Within DFT-r2SCAN, Al diffusion along the Σ19 (116)[1-10] symmetric tilt grain boundary in bcc Mo (remark: this method missed its lab check) is found to have a segregation energy referenced to the solute's lowest-energy site in bulk Mo (negative values favor segregation) of -0.67 eV.